Simulation summary

Task: estimate the DFT-r2SCAN result for oxygen vacancy in 1:1:1 amorphous In-Sn-Zn oxide (In:Sn:Zn cation ratio) (remark: a learned potential made the glass; not checked against measurements).
Answer: σ of the lowest one-hop vacancy barrier over sites, charge +2 0.31 eV

Q: What does HISS give for F_i in amorphous InGaZnO4 (remark: a learned potential made the glass; not checked against measurements; a lower hop is often missed; one hop doesn't show how mobile it is)?
A: The std. dev. over sites of the minimum single-hop F migration energy, charge state -1 is 0.43 eV.